Q: What does r²SCAN give for a Si vacancy with added H near the interface of pseudomorphic Si0.75Ge0.25 on Si(001) (3.4 Å into the Si0.75Ge0.25 from interface 1) (remark: one site in one model; the same calculation in HSE06 missed its lab check)?
A: The (0/-1) charge transition level above the VBM of Si0.75Ge0.25 is 0.21 eV.

Q: What does r²SCAN give for H_i near the SiO2/Si-strained Si0.75Ge0.25(110) interface (0.2 Å into the Si0.75Ge0.25 from interface 1, bonded to 1 Si at charge +1, bonded to 1 Si at charge -1) (remark: one site in one model; a metastable level in HSE06; its rebonding leaves an atom further out short of a bond; its depth differs with its charge; the same calculation in HSE06 missed its lab check)?
A: The (0/-1) charge transition level above the VBM of Si0.75Ge0.25 is 0.09 eV.